Computed values

Within r2SCAN, Li₂Ni₂Si (space group R3̄m, no. 166) is found to have a formation energy of -0.34 eV/atom.
YCBr (space group C2/m, no. 12) was studied in optB86b-vdW, where its formation energy equals -1.18 eV/atom.
Bi3AsTe2 (space group C2/c) was studied in r2SCAN+rVV10, where its formation energy equals -0.05 eV/atom.
Within HSE06+D3, ZnInPS (space group R3m, no. 160) is found to have a formation energy of -0.56 eV/atom.
chalcopyrite silver aluminum sulfide was studied in r2SCAN, where its formation energy equals -0.92 eV/atom.
Within r2SCAN, YGaN₂ (space group Pmc2₁, no. 26) is found to have a formation energy of -1.09 eV/atom.
La₂PtGe (space group Amm2, no. 38) was studied in r2SCAN, where its formation energy equals -1.11 eV/atom.
Ca₂Al₃Ge (space group R3̄m, no. 166) was studied in r2SCAN+rVV10, where its formation energy equals -0.42 eV/atom.
Within r2SCAN+rVV10, Cu₂MgSiTe₃S (space group Cm, no. 8) is found to have a formation energy of -0.42 eV/atom.
ZnAlPS (space group Pmm2, no. 25) was studied in r2SCAN, where its formation energy equals -0.84 eV/atom.
zircon (ZrSiO₄) was studied in PBE0, where its formation energy equals -3.30 eV/atom. As measured, it has a formation enthalpy of -2033.4 kJ/mol (zircon).
Within r2SCAN, Sr₂ThO₄ (space group Pbam, no. 55) is found to have a formation energy of -3.47 eV/atom.
Na₂AuSb (space group Cmcm, no. 63) was studied in r2SCAN, where its formation energy equals -0.55 eV/atom.
Within r2SCAN, Sr₃ZnIn (space group Cmcm, no. 63) is found to have a formation energy of -0.31 eV/atom.
Within HSE06, MgCdZn₂Te₄ (space group I4̄, no. 82) is found to have a formation energy of -0.71 eV/atom.
Ag₂CdSnTe₄ (space group I4̄2m, no. 121) was studied in HSE06, where its formation energy equals -0.32 eV/atom.
Ag₃ZrTe₄ (space group P4̄3m, no. 215) was studied in r2SCAN, where its formation energy equals -0.41 eV/atom.
BaTaSe3 (space group P63/mmc) was studied in r2SCAN, where its formation energy equals -1.52 eV/atom.
Ag2HgGeTeSe3 (space group P1) was studied in r2SCANh, where its formation energy equals -0.26 eV/atom.
olivine-type CaYGaO₄ was studied in r2SCAN, where its formation energy equals -3.10 eV/atom.
GaTa3N4 (space group Pm-3m) was studied in r2SCAN, where its formation energy equals -0.63 eV/atom.
Within r2SCAN, Sm₇Rh₃ (space group P6₃mc, no. 186) is found to have a formation energy of -0.58 eV/atom.
Within r2SCAN+U, NbVO4 (space group P21/c) is found to have a formation energy of -2.81 eV/atom.
NiAs-type VP (space group P63/mmc) was studied in r2SCAN, where its formation energy equals -0.92 eV/atom. In experiments on it, the formation enthalpy is -1.322 eV/atom (298 K, relative to red phosphorus).